When FrCsBaSrF$_{6}$ [F$\bar{4}$3m] is calculated with MS1 (remark: doubtful: the cell and its end members may not have kept one structure), the energy of mixing from Fr2BaSrF6 and Cs2BaSrF6 in the Fm-3m structure is 0.037 meV/atom.